PET-OMAD-S (machine-learned potential) run on ordered In0.375Ga0.625P0.75As0.25 (R3m) finished: formation energy from the elements = -0.3 eV atom⁻¹
SevenNet-0 (machine-learned potential) run on Ba3Nb2ZrO9 (P-3m1) finished: formation energy from the elements = -2.9 eV atom⁻¹
SevenNet-l3i5 (machine-learned potential) run on RuZn (Pm-3m) finished: formation energy from the elements = 0.2 eV atom⁻¹
PBEsol run on Ti4CrMoFe2 (P4/mmm) finished: formation energy from the elements = -0.2 eV atom⁻¹